DFT results

According to r2SCAN, O substituting for N (next to 4 Al and 2 Sc) in Sc3Al2N5 [I4/mmm] (10% O) (remark: doubtful) has a total spin moment per cell of 0.052 Bohr magnetons and a maximum atom-resolved spin moment of 0.010 Bohr magnetons.